{"formula": "adsorbed cyclo[CH₂CH₂CHCHCH] on the Si-terminated tetragonal MoSi₂(112) surface", "xc": "optB88-vdW//rev-vdW-DF2", "remark": "the same calculation in rev-vdW-DF2 missed its lab check; the surface itself rearranges", "formation energy (against CH4(g) and H2(g)) [eV]": 3.84}
{"formula": "amorphous SiO2 with 4.1 OH per nm²", "case": "band of the Si-O stretch of OH bonded to Si (mixed with the motion of the slab's own bonds; the 3rd highest in wavenumber of 3 such; 2 modes per cell) at the reacting site after the step O-SiHCl2* + H2O → O-SiHCl(OH)* + HCl (earlier: SiHCl3 binds at O-H and loses Cl as HCl), 1.5 nm² cell", "xc": "rev-vdW-DF2", "remark": "such values missed their lab check in r2SCAN+rVV10; one small patch, and a learned potential made the glass; the product may have lower forms", "harmonic wavenumber (intensity-weighted mean) [cm-1]": 893}
{"formula": "CH₃NH₂/Rh(111)", "xc": "detailed balance with unit sticking on rev-vdW-DF2", "remark": "this method missed its lab check on binding energies", "log10 of the desorption rate constant in s⁻¹ (200 °C)": 3.2, "log10 of the desorption rate constant in s⁻¹ (300 °C)": 5.5, "log10 of the desorption rate constant in s⁻¹ (400 °C)": 7.0}
{"formula": "hydroxylated α-Al2O3(0001), with 15.3 bridging OH per nm²", "case": "O atom (in C13H17HfO; bonded to C and Hf; accepting an H bond from O) of the adsorbed product of the step O-H* + Hf(MeCp)2Me(OMe) → O-Hf(MeCp)2(OMe)* + CH4, coverage 0.73 per nm²", "xc": "r2SCAN on r2SCAN+rVV10 geometries", "remark": "the product may have lower forms", "Bader charge of O (ground state) [e]": -1.24, "Bader charge of O (with the core hole, counting its charge) [e]": -0.72, "adsorbate's gain of Bader electrons with the core hole (which overstates the charge transfer)": 0.15}
{"formula": "a-InZnO (In:Zn = 5:1)", "case": "In atom (bonded to 6 O at 2.13 to 2.34 Å), defect-free, quenched sample 2", "xc": "HSE06 on r2SCAN geometries", "remark": "such values missed their lab check, which had only other elements; a learned potential made the glass", "quadrupole coupling C_Q of ¹¹⁵In [MHz]": -101}
{"formula": "hexagonal La2O3", "sg": "P-3m1", "case": "Zr on La's site, in its lowest form at each charge", "xc": "DFT (r2SCAN)", "remark": "not checked against measurements", "relaxation volume (charge +1, Fermi level at the valence band top) [Å³]": -9.0, "relaxation volume (charge +1, Fermi level at the conduction band bottom) [Å³]": -8.7, "slope of the formation energy with tensile biaxial strain in the (001) plane (charge +1, Fermi level at the valence band top) [meV/%]": 134, "slope of the formation energy with tensile strain under uniaxial stress along [100] (charge +1, Fermi level at the valence band top, minimum over orientations) [meV/%]": 7, "slope of the formation energy with tensile strain under uniaxial stress along [100] (charge +1, Fermi level at the valence band top, maximum over orientations) [meV/%]": 63}
{"formula": "magnesium-doped wurtzite ZnO (50% of cation sites)", "case": "(0001) film at +2% biaxial strain, one quasi-random Zn24Mg24O48 cell", "xc": "DFT-PBEsol", "remark": "not checked against measurements", "electromechanical coupling kt² [%]": 28.0}
{"formula": "CH₂N* → CH₂* + N* on Ru(0001)", "xc": "harmonic transition-state theory on optB88-vdW//rev-vdW-DF2", "remark": "the same calculation in rev-vdW-DF2 missed its lab check on barriers", "log10 of the forward rate constant in s⁻¹ (200 °C)": -1.1, "log10 of the forward rate constant in s⁻¹ (300 °C)": 1.5, "log10 of the forward rate constant in s⁻¹ (400 °C)": 3.3, "log10 of the backward rate constant in s⁻¹ (300 °C, per site at unit coverages)": -2.4}
{"formula": "clean AlN(10-10)", "case": "band of the Al-N stretch of NH bonded to Al and N (mixed with the skeletal bend at NH2 bonded to Al and N; one mode per cell) at the reacting site after the step N2H4(g) → N2H3* + H* (at two bonded surface atoms (bare Al and bare N)), 1.2 nm² cell", "xc": "DFT-PBEsol", "remark": "not checked against measurements; the product may have lower forms; rough, from few k-points", "infrared intensity (per cell, summed over both in-plane directions) [km/mol]": 65}
{"formula": "perovskite CaZrO3", "case": "(110) film at -2% biaxial strain, space group Pnma, pseudocubic axes a ≤ b", "xc": "DFT (LDA)", "remark": "not checked against measurements", "lattice constant a [Å]": 3.967, "lattice constant b [Å]": 3.967, "lattice constant c [Å]": 3.875, "volume per formula unit [Å³]": 60.93, "mean bond angle at the anions that join octahedra [degrees]": 143.4, "largest deviation of a cell angle from 90° [degrees]": 2.6}
{"formula": "cleavage of iodine from surface-bound AlI₃, with AlI₂ and I both staying adsorbed, on Al₃Ta(110) terminated by aluminum", "xc": "rev-vdW-DF2", "remark": "this method puts whole depositions too far uphill", "reaction energy (each species adsorbed separately) [eV]": 0.26}
{"formula": "wet chemical oxidation of the Si-Si bond of SiH₂(SiH₃)-SiH₃ (Si cluster model) with aqueous HOCl", "case": "3 further explicit waters, etchant at 1 mol/L, one-step oxidation", "xc": "DLPNO-CCSD(T)/CBS//B3LYP-D4 plus ωB97M-V/SMD solvation", "remark": "this method missed its lab check", "Gibbs energy barrier at 25 °C (largest rise from the reactants or any minimum reached first) [kJ/mol]": 118.2, "log10 of the Eyring rate per bond in s⁻¹ (25 °C, 1 mol/L of etchant)": -7.9}
{"formula": "amorphous InGaZnO4 (cooled at 270 K/ps)", "case": "Zn atom (bonded to 4 O at 1.90 to 2.05 Å), defect-free, quenched sample 2", "xc": "HSE06 on r2SCAN geometries", "remark": "such values missed their lab check; a learned potential made the glass", "quadrupole coupling C_Q of ⁶⁷Zn [MHz]": -20.3}
{"formula": "Si (elemental silicon)", "case": "boron–vacancy pair (BSi–VSi), net spin 1 μB at charge 0 and 2 μB at charge -1", "xc": "HISS", "remark": "the spin is unsure; such values missed their lab check", "relaxation energy (charge 0, from the geometry of charge -1) [eV]": 0.16, "Huang Rhys factor (charge 0, from the geometry of charge -1)": 12, "effective phonon energy (charge 0, along the 0/-1 configuration coordinate) [meV]": 14, "relaxation energy (charge -1, from the geometry of charge 0) [eV]": 0.29, "Huang Rhys factor (charge -1, from the geometry of charge 0)": 18, "effective phonon energy (charge -1, along the 0/-1 configuration coordinate) [meV]": 16}
{"formula": "gaseous tetramethylsilane (SiMe4)", "case": "C atom (bonded to 3 H and Si; one of 4 alike), isolated molecule", "xc": "HSE06 ΔSCF on r2SCAN+rVV10 geometries", "core-level C 1s binding energy (from the vacuum level, calibrated to one measured line) [eV]": 289.75, "core-level C 1s binding-energy shift (relative to C bonded to 4 H in gaseous CH4) [eV]": -1.09}
{"formula": "HfN (hafnium(III) nitride)", "sg": "Fm3̄m", "case": "H bound to the N vacancy, H next to 6 Hf, including the vacancy's formation, H taken from H2 gas, removed N referred to the pure element", "xc": "RPBE on rescaled r2SCAN geometries", "remark": "not checked against measurements", "solution energy (without zero-point energy) [eV]": 2.50, "solution energy (with zero-point energy from r2SCAN) [eV]": 2.50}